Relaxed structures from a DFT study of F on O's site next to P on Si's site in Si2N2O (Cmc21)

They can include metastable forms, forms that only their symmetry keeps from distorting, and reference structures, such as a clean host or a free molecule. Many lattices were held, and may come from another functional. Learned potentials proposed many of the starting structures, and made any amorphous part.

A supercell with the defect (1 F, 32 N, 15 O, 1 P and 31 Si atoms), relaxed in r2SCAN:
80
Lattice="8.8847 5.501 0 4.4423 -8.2515 4.8559 4.4423 2.7505 -9.7118" pbc="T T T"
Si 7.321 -0.827 -7.287
Si 6.012 1.93 -7.287
Si 10.447 4.719 -7.326
Si 11.715 1.967 -7.213
O 8.864 4.449 -7.13
O 4.439 1.625 -7.026
N 6.93 0.679 -6.534
N 10.812 0.671 -6.509
N 6.397 3.435 -6.53
N 11.214 3.442 -6.459
N 15.275 3.438 -6.53
N 10.817 6.209 -6.54
Si 6.033 -1.945 -4.862
Si 11.785 -1.939 -4.86
Si 7.262 0.796 -4.854
Si 16.197 0.831 -4.864
P 10.34 3.379 -4.926
Si 6.027 3.584 -4.857
Si 10.458 6.342 -4.863
Si 10.411 0.73 -4.843
O 8.883 -4.336 -4.629
O 13.354 -1.616 -4.618
O 8.837 0.926 -4.567
F 13.376 3.841 -4.628
N 6.397 -3.434 -4.099
N 11.367 -3.43 -4.108
N 6.86 -0.684 -4.077
N 10.886 -0.709 -4.076
N 15.84 -0.675 -4.106
N 6.395 2.073 -4.101
N 11.179 2.102 -4.112
N 10.807 4.819 -4.089
Si 11.712 1.969 -2.476
Si 5.993 -3.567 -2.432
Si 11.726 -3.555 -2.436
Si 7.296 -0.829 -2.424
Si 10.453 -0.821 -2.416
Si 16.193 -0.81 -2.428
Si 6.031 1.925 -2.425
Si 10.466 4.705 -2.404
O 13.29 1.618 -2.286
O 8.874 -1.156 -2.214
O 4.459 1.597 -2.175
O 8.891 4.371 -2.146
N 6.918 -4.806 -1.671
N 6.374 -2.066 -1.656
N 11.348 -2.067 -1.655
N 1.959 0.705 -1.672
N 6.951 0.681 -1.665
N 10.832 0.696 -1.679
N 6.401 3.437 -1.683
N 11.381 3.452 -1.668
Si 7.317 -4.667 -0.004
Si 2.877 -1.919 0.002
Si 6.023 -1.909 0.023
Si 11.751 -1.912 0.005
Si 1.569 0.832 -0.003
Si 7.334 0.821 0.006
Si 10.47 0.834 -0.006
Si 6.043 3.584 -0.013
O 8.892 -4.341 0.235
O 13.323 -1.559 0.22
O 8.901 1.166 0.249
O 4.446 -1.584 0.264
N 6.431 2.084 0.741
N 6.956 -6.186 0.753
N 6.388 -3.431 0.758
N 11.393 -3.425 0.758
N 1.935 -0.681 0.75
N 6.949 -0.67 0.792
N 10.813 -0.678 0.759
N 11.402 2.068 0.752
Si 7.335 -6.318 2.425
Si 6.02 -3.582 2.427
Si 11.762 -3.566 2.428
Si 10.43 -0.817 2.43
O 4.448 -3.918 2.681
O 8.855 -1.09 2.714
N 6.964 -4.811 3.178
N 11.362 -2.061 3.18

A supercell with the defect (1 F, 32 N, 15 O, 1 P and 31 Si atoms), relaxed in HSE06:
80
Lattice="8.8847 5.501 0 4.4423 -8.2515 4.8559 4.4423 2.7505 -9.7118" pbc="T T T"
Si 7.32 -0.823 -7.287
Si 6.011 1.931 -7.286
Si 10.446 4.717 -7.322
Si 11.715 1.971 -7.212
O 8.863 4.457 -7.135
O 4.435 1.64 -7.041
N 6.915 0.676 -6.529
N 10.829 0.668 -6.505
N 6.403 3.432 -6.526
N 11.205 3.44 -6.453
N 15.293 3.434 -6.525
N 10.823 6.204 -6.535
Si 6.05 -1.944 -4.86
Si 11.778 -1.942 -4.858
Si 7.264 0.798 -4.854
Si 16.195 0.827 -4.863
P 10.339 3.379 -4.925
Si 6.026 3.58 -4.855
Si 10.457 6.335 -4.86
Si 10.415 0.731 -4.843
O 8.883 -4.359 -4.64
O 13.35 -1.634 -4.627
O 8.841 0.93 -4.59
F 13.394 3.84 -4.635
N 6.413 -3.429 -4.094
N 11.354 -3.427 -4.103
N 6.867 -0.68 -4.073
N 10.891 -0.705 -4.072
N 15.823 -0.672 -4.101
N 6.403 2.075 -4.097
N 11.171 2.105 -4.108
N 10.81 4.815 -4.087
Si 11.712 1.973 -2.477
Si 5.997 -3.564 -2.431
Si 11.723 -3.556 -2.434
Si 7.299 -0.826 -2.42
Si 10.458 -0.818 -2.413
Si 16.187 -0.81 -2.426
Si 6.031 1.925 -2.424
Si 10.464 4.705 -2.404
O 13.292 1.641 -2.299
O 8.878 -1.135 -2.215
O 4.456 1.615 -2.187
O 8.887 4.388 -2.156
N 6.904 -4.811 -1.666
N 6.389 -2.069 -1.652
N 11.34 -2.071 -1.651
N 1.968 0.699 -1.668
N 6.938 0.678 -1.659
N 10.848 0.694 -1.676
N 6.409 3.432 -1.678
N 11.367 3.448 -1.663
Si 7.312 -4.672 -0.002
Si 2.875 -1.921 0.003
Si 6.026 -1.911 0.024
Si 11.747 -1.916 0.007
Si 1.571 0.828 -0.002
Si 7.331 0.82 0.008
Si 10.472 0.833 -0.006
Si 6.041 3.581 -0.01
O 8.889 -4.363 0.227
O 13.321 -1.58 0.214
O 8.901 1.148 0.235
O 4.447 -1.603 0.251
N 6.439 2.087 0.748
N 6.941 -6.185 0.758
N 6.4 -3.428 0.762
N 11.378 -3.423 0.763
N 1.948 -0.678 0.755
N 6.937 -0.665 0.797
N 10.824 -0.675 0.762
N 11.39 2.072 0.756
Si 7.329 -6.318 2.426
Si 6.023 -3.578 2.428
Si 11.756 -3.565 2.43
Si 10.434 -0.814 2.431
O 4.449 -3.893 2.668
O 8.858 -1.068 2.701
N 6.95 -4.815 3.183
N 11.349 -2.066 3.185

A supercell with the defect (1 F, 32 N, 15 O, 1 P and 31 Si atoms), relaxed in PBEsol:
80
Lattice="8.8847 5.501 0 4.4423 -8.2515 4.8559 4.4423 2.7505 -9.7118" pbc="T T T"
Si 7.322 -0.834 -7.287
Si 6.008 1.925 -7.289
Si 10.447 4.713 -7.33
Si 11.718 1.962 -7.217
O 8.868 4.407 -7.098
O 4.44 1.586 -7.001
N 10.798 6.215 -6.552
N 6.95 0.685 -6.543
N 10.784 0.677 -6.519
N 6.376 3.44 -6.539
N 11.243 3.449 -6.463
N 15.244 3.444 -6.54
Si 6.007 -1.941 -4.866
Si 11.793 -1.932 -4.863
Si 7.26 0.801 -4.855
Si 16.204 0.841 -4.867
P 10.34 3.369 -4.943
Si 6.019 3.593 -4.859
Si 10.455 6.346 -4.867
Si 10.402 0.739 -4.843
O 8.884 -4.292 -4.606
O 13.357 -1.575 -4.594
F 13.349 3.861 -4.607
O 8.831 0.958 -4.521
N 6.372 -3.437 -4.109
N 11.393 -3.435 -4.118
N 6.86 -0.687 -4.087
N 10.868 -0.712 -4.085
N 15.864 -0.676 -4.116
N 6.37 2.073 -4.111
N 11.203 2.104 -4.123
N 10.802 4.817 -4.101
Si 11.716 1.962 -2.48
Si 5.986 -3.574 -2.434
Si 11.731 -3.56 -2.438
Si 7.296 -0.837 -2.43
Si 10.445 -0.825 -2.42
Si 16.2 -0.814 -2.431
Si 6.026 1.92 -2.427
Si 10.465 4.698 -2.411
O 13.288 1.575 -2.262
O 8.87 -1.197 -2.201
O 4.459 1.561 -2.15
O 8.895 4.332 -2.132
N 6.937 -4.802 -1.68
N 6.352 -2.063 -1.664
N 11.366 -2.062 -1.664
N 1.939 0.709 -1.683
N 6.97 0.684 -1.675
N 10.81 0.7 -1.689
N 6.384 3.442 -1.694
N 11.402 3.455 -1.676
Si 7.32 -4.66 -0.006
Si 2.882 -1.913 0
Si 6.015 -1.903 0.022
Si 11.759 -1.904 0.001
Si 1.565 0.839 -0.007
Si 7.34 0.825 0.002
Si 10.465 0.841 -0.009
Si 6.041 3.593 -0.017
O 13.326 -1.52 0.24
O 8.89 -4.297 0.259
O 4.445 -1.544 0.29
O 8.901 1.203 0.274
N 6.976 -6.189 0.744
N 11.416 -3.428 0.746
N 1.915 -0.684 0.74
N 10.796 -0.681 0.749
N 6.412 2.081 0.729
N 11.421 2.065 0.744
N 6.364 -3.435 0.75
N 6.966 -0.673 0.784
Si 7.34 -6.323 2.422
Si 6.01 -3.588 2.426
Si 11.77 -3.57 2.424
Si 10.423 -0.824 2.426
O 4.444 -3.96 2.708
O 8.853 -1.138 2.732
N 6.984 -4.805 3.169
N 11.383 -2.056 3.169

A supercell with the defect (1 F, 32 N, 15 O, 1 P and 31 Si atoms), relaxed in RPBE:
80
Lattice="8.8847 5.501 0 4.4423 -8.2515 4.8559 4.4423 2.7505 -9.7118" pbc="T T T"
Si 7.325 -0.846 -7.288
Si 5.999 1.914 -7.29
Si 10.443 4.704 -7.337
Si 11.723 1.949 -7.223
O 8.868 4.349 -7.098
O 4.438 1.529 -6.984
N 6.976 0.687 -6.551
N 15.21 3.447 -6.55
N 10.768 6.22 -6.563
N 10.753 0.68 -6.529
N 6.349 3.443 -6.549
N 11.285 3.457 -6.477
P 10.364 3.363 -4.953
Si 5.997 -1.93 -4.868
Si 11.797 -1.924 -4.866
Si 7.265 0.806 -4.855
Si 16.205 0.851 -4.868
Si 6.01 3.601 -4.861
Si 10.45 6.358 -4.869
Si 10.395 0.746 -4.842
O 8.879 -4.237 -4.586
O 13.355 -1.522 -4.579
F 13.353 3.945 -4.582
O 8.83 1.005 -4.49
N 11.415 -3.44 -4.13
N 6.897 -0.7 -4.098
N 10.837 -0.723 -4.095
N 15.889 -0.68 -4.126
N 6.339 2.066 -4.121
N 11.244 2.094 -4.132
N 15.217 2.057 -4.122
N 10.792 4.824 -4.104
Si 11.722 1.95 -2.476
Si 5.976 -3.585 -2.435
Si 11.736 -3.571 -2.443
Si 7.304 -0.849 -2.431
Si 10.437 -0.838 -2.42
Si 16.205 -0.824 -2.433
Si 6.017 1.91 -2.429
Si 10.461 4.69 -2.41
O 8.87 -1.253 -2.175
O 13.286 1.517 -2.236
O 4.456 1.508 -2.133
O 8.896 4.28 -2.118
N 6.964 -4.796 -1.691
N 6.322 -2.059 -1.674
N 11.397 -2.059 -1.675
N 1.909 0.716 -1.692
N 6.996 0.687 -1.687
N 10.781 0.702 -1.695
N 6.356 3.447 -1.706
N 11.43 3.459 -1.685
Si 7.325 -4.647 -0.008
Si 2.885 -1.904 0.001
Si 6.004 -1.894 0.018
Si 11.766 -1.896 0
Si 1.553 0.849 -0.007
Si 7.346 0.835 -0.002
Si 10.457 0.847 -0.008
Si 6.033 3.604 -0.021
O 8.888 -4.241 0.275
O 4.441 -1.491 0.308
O 13.327 -1.47 0.26
O 8.9 1.252 0.293
N 7.002 -6.19 0.733
N 6.334 -3.439 0.74
N 11.443 -3.435 0.736
N 1.884 -0.689 0.731
N 10.768 -0.689 0.74
N 6.387 2.079 0.714
N 11.446 2.059 0.735
N 6.99 -0.678 0.771
Si 7.344 -6.332 2.42
Si 6 -3.599 2.424
Si 11.777 -3.58 2.421
Si 10.413 -0.837 2.424
O 4.441 -4.016 2.725
O 8.851 -1.199 2.748
N 7.009 -4.799 3.158
N 11.409 -2.052 3.159
